{"compound": "Pb₃ZrTi₂O₉", "space_group": "Cmm2", "method": "PBEsol", "average volume per atom [Å³/atom]": 13.2}